Simulation summary

Cd4ZnTe5 in R3m | GGA-PBEsol | hole mass (harmonic mean over directions): 0.146 m_e
ordered Hf0.5Ti0.5O2 (100) in No. 12, 6.1 Å slab | r²SCAN+D3(BJ)-ATM | electron affinity: 3.5 eV
wurtzite cadmium sulfide in No. 186 | PET-OMat-S+D3(BJ) (machine-learned potential) | energy of formation: -0.7 eV/atom; vs measured: formation enthalpy = -162 kJ/mol (α (hexagonal), 298 K)
AlGaAsSb in No. 156, Sn_Ga, 1/9 substitution | GGA-PBEsol (remark: doubtful: it includes the strain energy of another functional's geometry) | substitution energy: 0.6 eV